Simulation summary

Compound; System; Theory; Remark; Result
Pt(CH2CHCH2)2* + O* -> Pt(CH2CHCH2)* + CH2CH(CH2)O* on Pt (111); -; harmonic transition-state theory on optB88-vdW//rev-vdW-DF2; "the same calculation in rev-vdW-DF2 missed its lab check on barriers; a much lower path may exist; only an estimate, as no saddle converged"; "log10 k_fwd (s⁻¹ per site, unit coverages) at 200 °C -8.1; log10 k_fwd (s⁻¹ per site, unit coverages) at 300 °C -3.9; log10 k_fwd (s⁻¹ per site, unit coverages) at 400 °C -0.9; log10 of the reverse rate constant in s⁻¹ at 300 °C, per site at unit coverages -3.4"
elementary reaction SiH3N(CH3)2* → SiH2N(CH3)2* + H* on the Si-terminated (111) surface of C54-phase TiSi2 at a preadsorbed I coverage of 5.9 nm⁻²; cell cross-section 1.36 nm^2; harmonic transition-state theory on r²SCAN+rVV10//rev-vdW-DF2; "the same calculation in rev-vdW-DF2 missed its lab check on clean surfaces' barriers; an adsorbed state may be short-lived; the layer has a lower arrangement that the search missed; the saddle has no imaginary mode on a rigid slab; the surface itself rearranges; may be too fast, as any rise to the separated fragments isn't counted"; "decadic logarithm of the forward rate coefficient in s⁻¹ at 200 °C 1.6; decadic logarithm of the forward rate coefficient in s⁻¹ at 300 °C 3.0; decadic logarithm of the forward rate coefficient in s⁻¹ at 400 °C 3.9"
reaction ScCp2Cl* → Sc(cyclo[CCHCHCHCH])CpCl* + H* on Al/Sc-terminated Al3Sc(111) precovered with 5.4 C2H5 per nm²; cell cross-section 2.03 nm^2; harmonic transition-state theory on r²SCAN+rVV10//rev-vdW-DF2; "the same calculation in rev-vdW-DF2 missed its lab check on clean surfaces' barriers; the barrier may be too high, as the path starts above the reactants' lowest state; may be too fast, as any rise to the separated fragments isn't counted"; "decadic logarithm of the forward rate coefficient in s⁻¹ at 200 °C -7.8; decadic logarithm of the forward rate coefficient in s⁻¹ at 300 °C -4.2; decadic logarithm of the forward rate coefficient in s⁻¹ at 400 °C -1.7; log10 of the reactive sticking probability at 300 °C, assuming no blocking by the layer -15.8"
the reaction CH3OH* → CH2OH* + H* on Ir(211) precovered with 9.1 CO per nm²; 1.09 nm² cell; harmonic transition-state theory on rev-vdW-DF2; this method missed its lab check on clean surfaces' barriers; "decadic logarithm of the forward rate coefficient in s⁻¹ at 200 °C 3.7; decadic logarithm of the forward rate coefficient in s⁻¹ at 300 °C 5.2; decadic logarithm of the forward rate coefficient in s⁻¹ at 400 °C 6.3; log10 of the reactive sticking probability at 300 °C, assuming no blocking by the layer -6.3"
AlCl3* → AlCl2* + Cl* on the Al-terminated Ni2Al3(10-11) surface; -; harmonic transition-state theory on optB88-vdW//rev-vdW-DF2; the same calculation in rev-vdW-DF2 missed its lab check on barriers; "decadic logarithm of the forward rate coefficient in s⁻¹ at 200 °C 7.8; decadic logarithm of the forward rate coefficient in s⁻¹ at 300 °C 8.7; decadic logarithm of the forward rate coefficient in s⁻¹ at 400 °C 9.4; log10 of the reverse rate constant in s⁻¹ at 300 °C, per site at unit coverages 9.2; log10 of the probability of reaction per surface impingement from the gas at 300 °C 0.0"
the reaction Si3H8* → SiH3SiH2SiH2* + H* on Ru/Si-terminated CsCl-type RuSi(110) precovered with 6.2 CO per nm²; 0.97 nm² cell; harmonic transition-state theory on optB88-vdW//rev-vdW-DF2; "the same calculation in rev-vdW-DF2 missed its lab check on clean surfaces' barriers; it may split as it lands"; "decadic logarithm of the forward rate coefficient in s⁻¹ at 200 °C 6.8; decadic logarithm of the forward rate coefficient in s⁻¹ at 300 °C 7.8; decadic logarithm of the forward rate coefficient in s⁻¹ at 400 °C 8.6"
reaction SiH2I2* → SiHI2* + H* on Si-terminated IrSi(011) (axes b < a < c) precovered with 4.4 PF3 per nm²; cell cross-section 1.57 nm^2; harmonic transition-state theory on optB88-vdW//rev-vdW-DF2; "the same calculation in rev-vdW-DF2 missed its lab check on clean surfaces' barriers; the barrier may be too low, as DFT didn't follow the whole path"; "decadic logarithm of the forward rate coefficient in s⁻¹ at 200 °C -2.7; decadic logarithm of the forward rate coefficient in s⁻¹ at 300 °C -0.2; decadic logarithm of the forward rate coefficient in s⁻¹ at 400 °C 1.7; log10 of the reactive sticking probability at 300 °C, assuming no blocking by the layer -12.8"
surface reaction Mo(CH2CHCH2)(CO)2_ads → Mo(CH2CHCH2)(CO)_ads + CO_ads over Mo(111); -; harmonic transition-state theory on rev-vdW-DF2; this method missed its lab check on barriers; "decadic logarithm of the forward rate coefficient in s⁻¹ at 200 °C 12.0; decadic logarithm of the forward rate coefficient in s⁻¹ at 300 °C 12.2; decadic logarithm of the forward rate coefficient in s⁻¹ at 400 °C 12.3"
fragmentation of surface-bound [Al(N(CH3)2)2(acac)] into Al(N(CH3)2)2 and acac adsorbates on the aluminum/ruthenium-terminated (110) facet of RuAl; acac: acetylacetonate; harmonic transition-state theory on optB88-vdW//rev-vdW-DF2; the same calculation in rev-vdW-DF2 missed its lab check on barriers; "decadic logarithm of the forward rate coefficient in s⁻¹ at 200 °C 7.3; decadic logarithm of the forward rate coefficient in s⁻¹ at 300 °C 8.5; decadic logarithm of the forward rate coefficient in s⁻¹ at 400 °C 9.3; log10 of the reverse rate constant in s⁻¹ at 300 °C, per site at unit coverages 13.1; log10 of the probability of reaction per surface impingement from the gas at 300 °C 0.0"
H2O* → OH* + H* step on ruthenium(10-15) carrying 2.4 preadsorbed N,N'-dimethylacetamidinate (Me-amd) ligands per nm²; 1.69 nm² cell, Me-amd: N,N'-dimethylacetamidinate; harmonic transition-state theory on rev-vdW-DF2; this method missed its lab check on clean surfaces' barriers; "decadic logarithm of the forward rate coefficient in s⁻¹ at 200 °C 7.8; decadic logarithm of the forward rate coefficient in s⁻¹ at 300 °C 8.7; decadic logarithm of the forward rate coefficient in s⁻¹ at 400 °C 9.3; log10 of the reverse rate constant in s⁻¹ at 300 °C, per site at unit coverages 2.0"
CH3CH2I* → CH2CH2I* + H* on Rh(111) precovered with 5.0 I/nm²; cell cross-section 1.01 nm^2; harmonic transition-state theory on r²SCAN+rVV10//rev-vdW-DF2; "the same calculation in rev-vdW-DF2 missed its lab check on clean surfaces' barriers; the slab's lower magnetic state isn't used"; "decadic logarithm of the forward rate coefficient in s⁻¹ at 200 °C 1.9; decadic logarithm of the forward rate coefficient in s⁻¹ at 300 °C 3.7; decadic logarithm of the forward rate coefficient in s⁻¹ at 400 °C 5.0; log10 of the reactive sticking probability at 300 °C, assuming no blocking by the layer -7.0"
the reaction Pt(CH3)3(Cp)* + H* → Pt(CH3)3* + CpH* on Si-terminated PtSi(011) (axes b < a < c) precovered with 2.5 H per nm²; 1.58 nm² cell; harmonic transition-state theory on rev-vdW-DF2; "this method missed its lab check on clean surfaces' barriers; the path may rise further; only an estimate, as no saddle converged; may be too fast, as any rise to the separated fragments isn't counted"; "log10 k_fwd (s⁻¹ per site, unit coverages) at 200 °C 0.3; log10 k_fwd (s⁻¹ per site, unit coverages) at 300 °C 2.3; log10 k_fwd (s⁻¹ per site, unit coverages) at 400 °C 3.8"
the reaction Ni(CH2CHCH2)2* → Ni(CH2CHCH2)(CH2CHCH)* + H* on Ni/Si-terminated NiSi(111) precovered with 2.6 Si per nm²; 1.16 nm² cell; harmonic transition-state theory on rev-vdW-DF2; "this method missed its lab check on clean surfaces' barriers; the barrier may be too low, as DFT didn't follow the whole path; may be too fast, as any rise to the separated fragments isn't counted"; "decadic logarithm of the forward rate coefficient in s⁻¹ at 200 °C 0.0; decadic logarithm of the forward rate coefficient in s⁻¹ at 300 °C 2.2; decadic logarithm of the forward rate coefficient in s⁻¹ at 400 °C 3.8; log10 of the probability of reaction per surface impingement from the gas at 300 °C -0.4"
SiH3CH3* → SiH2CH3* + H* step on Si-terminated t-WSi2(112) at a N(CH3)2 precoverage of 4.0 nm⁻²; cell cross-section 1.24 nm^2; harmonic transition-state theory on r²SCAN+rVV10//rev-vdW-DF2; the same calculation in rev-vdW-DF2 missed its lab check on clean surfaces' barriers; "decadic logarithm of the forward rate coefficient in s⁻¹ at 200 °C 2.2; decadic logarithm of the forward rate coefficient in s⁻¹ at 300 °C 3.7; decadic logarithm of the forward rate coefficient in s⁻¹ at 400 °C 4.7; log10 of the reverse rate constant in s⁻¹ at 300 °C, per site at unit coverages -0.3; log10 of the reactive sticking probability at 300 °C, assuming no blocking by the layer -9.0"
reaction AlI2* + NiCl2* → AlClI2* + NiCl* on the Al-terminated NiAl(100) surface; -; harmonic transition-state theory on optB88-vdW//rev-vdW-DF2; "the same calculation in rev-vdW-DF2 missed its lab check on barriers; an adsorbate has partly split"; "log10 k_fwd (s⁻¹ per site, unit coverages) at 200 °C 7.8; log10 k_fwd (s⁻¹ per site, unit coverages) at 300 °C 8.6; log10 k_fwd (s⁻¹ per site, unit coverages) at 400 °C 9.2"
the reaction SiH2Cl2* → SiHCl2* + H* on Si-terminated MnP-type RhSi(011) (axes b < a < c) precovered with 10.1 F per nm²; 1.58 nm² cell; harmonic transition-state theory on optB88-vdW//rev-vdW-DF2; "the same calculation in rev-vdW-DF2 missed its lab check on clean surfaces' barriers; the surface itself rearranges; the layer rearranges into a lower form than its reference; the layer has a lower arrangement that the search missed; counts from the reactant's rearranged layer; may include a further rebuilding of the surface"; "decadic logarithm of the forward rate coefficient in s⁻¹ at 200 °C 10.4; decadic logarithm of the forward rate coefficient in s⁻¹ at 300 °C 10.7; decadic logarithm of the forward rate coefficient in s⁻¹ at 400 °C 10.8"
reaction HfH(cyclo[CCHCHCHCH])Cp(NH)* → HfH(cyclo[CCHCHCHCH])(Cp)* + NH* on Hf/N-terminated HfN(100); -; harmonic transition-state theory on RPBE//rev-vdW-DF2; -; "decadic logarithm of the forward rate coefficient in s⁻¹ at 200 °C -7.0; decadic logarithm of the forward rate coefficient in s⁻¹ at 300 °C -3.6; decadic logarithm of the forward rate coefficient in s⁻¹ at 400 °C -1.2; log10 of the reverse rate constant in s⁻¹ at 300 °C, per site at unit coverages 9.7"
elementary step Co(CH2CHCH2)(CO)3* → Co(CH2CHCH)(CO)3* + H* on CoSi(100) (Co/Si termination, I precoverage 5.1 nm⁻²); cell cross-section 1.56 nm^2; harmonic transition-state theory on r²SCAN+rVV10//rev-vdW-DF2; "the same calculation in rev-vdW-DF2 missed its lab check on clean surfaces' barriers; the slab's lower magnetic state isn't used; may be too fast, as any rise to the separated fragments isn't counted"; "decadic logarithm of the forward rate coefficient in s⁻¹ at 200 °C -6.7; decadic logarithm of the forward rate coefficient in s⁻¹ at 300 °C -3.8; decadic logarithm of the forward rate coefficient in s⁻¹ at 400 °C -1.7; log10 of the reactive sticking probability at 300 °C, assuming no blocking by the layer -17.4"
reaction Ti(CH3)Cp2* → TiCp2* + CH3* on N/Ti-terminated TiN(100); -; harmonic transition-state theory on optB88-vdW//rev-vdW-DF2; "the same calculation in rev-vdW-DF2 missed its lab check on barriers; the barrier may be far too high, as the path may not begin at the reactant's lowest pose"; "decadic logarithm of the forward rate coefficient in s⁻¹ at 200 °C -2.7; decadic logarithm of the forward rate coefficient in s⁻¹ at 300 °C 0.0; decadic logarithm of the forward rate coefficient in s⁻¹ at 400 °C 1.9; log10 of the reverse rate constant in s⁻¹ at 300 °C, per site at unit coverages 5.9"
the reaction Ti(CH3)Cl3* + H* → Ti(CH3)Cl2* + HCl* on Si/Ti-terminated Ti5Si3(0001); -; harmonic transition-state theory on RPBE//rev-vdW-DF2; "the program warned about an electronic state; probably too high; no saddle, and the path may rise further"; "log10 k_fwd (s⁻¹ per site, unit coverages) at 200 °C -23.9; log10 k_fwd (s⁻¹ per site, unit coverages) at 300 °C -17.4; log10 k_fwd (s⁻¹ per site, unit coverages) at 400 °C -12.8; log10 of the reverse rate constant in s⁻¹ at 300 °C, per site at unit coverages -4.4"
splitting of surface-bound SiFI3 into surface-bound SiFI2 and one iodine adatom on the molybdenum/silicon-terminated (110) face of tetragonal MoSi2; -; harmonic transition-state theory on r²SCAN+rVV10//rev-vdW-DF2; "the same calculation in rev-vdW-DF2 missed its lab check on barriers; it probably has a faster way to split"; "decadic logarithm of the forward rate coefficient in s⁻¹ at 200 °C 9.3; decadic logarithm of the forward rate coefficient in s⁻¹ at 300 °C 9.9; decadic logarithm of the forward rate coefficient in s⁻¹ at 400 °C 10.3; log10 of the reverse rate constant in s⁻¹ at 300 °C, per site at unit coverages 3.3; log10 of the probability of reaction per surface impingement from the gas at 300 °C 0.0"
reaction AlH(CH3)2* → Al(CH3)2* + H* on Al-terminated γ-TiAl(110) precovered with 7.3 I per nm²; cell cross-section 1.37 nm^2; harmonic transition-state theory on RPBE//rev-vdW-DF2; "the surface itself rearranges; the layer rearranges into a lower form than its reference; an adsorbed state may be short-lived; the layer has a lower arrangement that the search missed; counts from the reactant's rearranged layer; the search may have missed a lower arrangement of the layer; may include a further rebuilding of the surface; the barrier may be too low, as DFT didn't follow the whole path"; "decadic logarithm of the forward rate coefficient in s⁻¹ at 200 °C 9.0; decadic logarithm of the forward rate coefficient in s⁻¹ at 300 °C 9.6; decadic logarithm of the forward rate coefficient in s⁻¹ at 400 °C 10.0; log10 of the reverse rate constant in s⁻¹ at 300 °C, per site at unit coverages 1.2"
SiH3N(CH3)2* dissociation to SiH2N(CH3)2* + H* on the (111) face of Si-terminated CoSi2 carrying 3.4 acetylacetonate per nm²; 1.49 nm² cell, acac: acetylacetonate; harmonic transition-state theory on RPBE//rev-vdW-DF2; "the surface itself rearranges; the layer rearranges into a lower form than its reference; an adsorbed state may be short-lived; it may split as it lands; the layer has a lower arrangement that the search missed; counts from the reactant's rearranged layer; the top may be too high, as its layer is in a higher form than the reactant's; may be too fast, as any rise to the separated fragments isn't counted; the reactant is unbound in this method, so this means little"; "decadic logarithm of the forward rate coefficient in s⁻¹ at 200 °C -22.0; decadic logarithm of the forward rate coefficient in s⁻¹ at 300 °C -16.6; decadic logarithm of the forward rate coefficient in s⁻¹ at 400 °C -12.7"
reaction Si2Cl6* → 2 SiCl3* on Si-terminated NbSi2(10-12) precovered with 3.3 N(CH3)2 per nm²; cell cross-section 1.53 nm^2; harmonic transition-state theory on RPBE//rev-vdW-DF2; "an adsorbed state may be short-lived; the surface itself rearranges; the layer rearranges into a higher form than its reference, and a lower one may exist; the search may have missed a lower arrangement of the layer; a lower path, on which other bonds change too, may exist; only an estimate, as no saddle converged; may be too fast, as any rise to the separated fragments isn't counted; the reactant is unbound in this method, so this means little"; "decadic logarithm of the forward rate coefficient in s⁻¹ at 200 °C -31.0; decadic logarithm of the forward rate coefficient in s⁻¹ at 300 °C -23.7; decadic logarithm of the forward rate coefficient in s⁻¹ at 400 °C -18.5"
reaction Cu(Me-amd)* → Cu* + Me-amd* on Al-terminated θ-CuAl2(001) precovered with 21.9 Cu per nm²; 1.46 nm² cell, Me-amd: N,N'-dimethylacetamidinate; harmonic transition-state theory on optB88-vdW//rev-vdW-DF2; "the same calculation in rev-vdW-DF2 missed its lab check on clean surfaces' barriers; the surface itself rearranges; the layer rearranges into a lower form than its reference; an adsorbed state may be short-lived; the layer has a lower arrangement that the search missed; the barrier may be too high, as the path starts above the reactants' lowest state; counts from the reactant's rearranged layer; the top may be too high, as its layer is in a higher form than the reactant's; the layer is metastable; may be too fast, as any rise to the separated fragments isn't counted"; "decadic logarithm of the forward rate coefficient in s⁻¹ at 200 °C 4.5; decadic logarithm of the forward rate coefficient in s⁻¹ at 300 °C 6.0; decadic logarithm of the forward rate coefficient in s⁻¹ at 400 °C 7.0"
reaction Si3H8* → SiH3SiH2SiH2* + H* on Ni-terminated δ-Ni2Si(100) (axes b < a < c) precovered with 2.9 PF3 per nm²; cell cross-section 1.05 nm^2; harmonic transition-state theory on r²SCAN+rVV10//rev-vdW-DF2; "the same calculation in rev-vdW-DF2 missed its lab check on clean surfaces' barriers; the layer rearranges into a higher form than its reference, and a lower one may exist; an adsorbate has partly split; it may split as it lands"; "decadic logarithm of the forward rate coefficient in s⁻¹ at 200 °C 12.8; decadic logarithm of the forward rate coefficient in s⁻¹ at 300 °C 12.9; decadic logarithm of the forward rate coefficient in s⁻¹ at 400 °C 12.9"
reaction of adsorbed Ta(CH3O)4N with adsorbed H to form adsorbed Ta(CH3O)3N and CH3OH on the N-terminated (10-11) surface of ε-TaN; -; harmonic transition-state theory on RPBE//rev-vdW-DF2; "the saddle is only one stage's, and another may be higher; a lower path, on which other bonds change too, may exist; a much lower path may exist; DFT didn't follow the whole path"; "log10 k_fwd (s⁻¹ per site, unit coverages) at 200 °C -6.3; log10 k_fwd (s⁻¹ per site, unit coverages) at 300 °C -2.8; log10 k_fwd (s⁻¹ per site, unit coverages) at 400 °C -0.3; log10 of the reverse rate constant in s⁻¹ at 300 °C, per site at unit coverages 0.0"
the reaction Si2H6* → 2 SiH3* on Si-terminated Mo3Si(110) precovered with 7.4 Br per nm²; 1.35 nm² cell; harmonic transition-state theory on r²SCAN+rVV10//rev-vdW-DF2; "the same calculation in rev-vdW-DF2 missed its lab check on clean surfaces' barriers; the saddle has no imaginary mode on a rigid slab; the layer rearranges into a higher form than its reference, and a lower one may exist; the saddle is mainly another motion than the bond's breaking"; "decadic logarithm of the forward rate coefficient in s⁻¹ at 200 °C -26.5; decadic logarithm of the forward rate coefficient in s⁻¹ at 300 °C -20.3; decadic logarithm of the forward rate coefficient in s⁻¹ at 400 °C -15.9; log10 of the reactive sticking probability at 300 °C, assuming no blocking by the layer -32.8"
HCl* → Cl* + H* on Si-terminated NiSi2(111) with 10.4 Si/nm² preadsorbed; cell cross-section 1.15 nm^2; harmonic transition-state theory on r²SCAN+rVV10//rev-vdW-DF2; the same calculation in rev-vdW-DF2 missed its lab check on clean surfaces' barriers; "decadic logarithm of the forward rate coefficient in s⁻¹ at 200 °C 12.2; decadic logarithm of the forward rate coefficient in s⁻¹ at 300 °C 12.3; decadic logarithm of the forward rate coefficient in s⁻¹ at 400 °C 12.3; log10 of the reverse rate constant in s⁻¹ at 300 °C, per site at unit coverages -2.9; log10 of the probability of reaction per surface impingement from the gas at 300 °C 0.0"